First-principles data

We ran DFT (r2SCAN) on the Dy-Ni-Cd compound Dy₂Ni₂Cd₃ (space group Cmmm) and found that its average volume per atom is 20.3 Å³/atom.
We ran r²SCAN+rVV10 on Ag₂CdGeS₄ (space group Pmn2₁) and found that its ΔH_f is -0.43 eV atom⁻¹.
When Zn₄MnSe₄S (space group Imm2) is calculated with DFT (r2SCAN), the density ρ is 4.90 g/cm^3, the energy above the lowest-energy combination of other phases is 13 meV atom⁻¹ and the atomisation energy per atom is 3.11 eV atom⁻¹.
We ran r²SCAN+rVV10 on KInO (potassium indium oxide) (space group C2/m) and found that its shear modulus is 17 GPa and its elastic modulus (E) is 43 GPa.